First-principles data

According to DFT-PBEsol, antifluorite K2Te (1 1 1) (4.8 Å thick film) has an E_vac − E_CBM of 1.48 eV. According to DFT-PBE, the (100) surface of InAlO3 [C2/m] (18.9 Å film) has an E_vac − E_CBM of 4.04 eV. At the DFT-PBE level, the (100) surface of LiAg3Cl4 [C2/m] (6.4 Å film) shows an E_vac − E_CBM of 3.85 eV. At the vdW-DF-cx level, Ga4As3Sb (0 1 0) [#8] (6.1 Å thick film) shows an E_vac − E_CBM of 4.40 eV. At the DFT (LDA) level, the (010) surface of In2Al2PAs3 [Cm] (6.1 Å film) shows an E_vac − E_CBM of 5.04 eV. At the DFT-PBE level, a sheet of Sb4Se3Te3 [Pm] (1 layer) (remark: doubtful) shows an E_vac − E_CBM of 4.40 eV. According to SCAN, wurtzite AlAs (10-10) (17.4 Å thick film) has an E_vac − E_CBM of 3.75 eV. As measured, AlAs (F-43m) has an electron affinity of 3.5 eV (300 K). At the HSE06@PBE level, a (1 0 1) slab of sellaite (MgF2) (5.2 Å thick film) shows an E_vac − E_CBM of 1.96 eV. At the HSE06@PBE level, the (110) surface of zinc-blende CdSe [F-43m] (6.5 Å film) shows an E_vac − E_CBM of 3.86 eV. When CdSe (hexagonal, P63mc) is measured, the electron affinity is 4.95 eV. At the DFT (LDA) level, InAlPAs (11-20) [#160] (6.1 Å thick film) shows an E_vac − E_CBM of 4.98 eV. According to DFT-PBE, GaPO4 (1 0 0) [#82] (9.9 Å thick film) has an E_vac − E_CBM of 5.13 eV. At the DFT-PBEsol level, KY2AgO4 (0 1 0) [#12] (5.1 Å thick film) shows an E_vac − E_CBM of 2.04 eV. At the r2SCAN+rVV10 level, a freestanding sheet of 3R-WS2 [#160] (2-layer-thick film) (remark: doubtful) shows an E_vac − E_CBM of 3.89 eV. According to PBEsol+D3(BJ), Al2B2As3Sb (0 1 0) [#8] (9.3 Å thick film) has an E_vac − E_CBM of 4.37 eV. According to DFT-PBE, the (11-20) surface of CdHgSSe [R3m] (4.3 Å film) has an E_vac − E_CBM of 4.16 eV. According to HSE06@PBE, a sheet of 1T-HfS2 [P-3m1] (1 layer) has an E_vac − E_CBM of 4.70 eV.